DFT results

## Au1 Ga1 Zn2 (space group P4/mmm), (110) slab, 12.3 Å film
HSE12 results
workfunction: 4.3 eV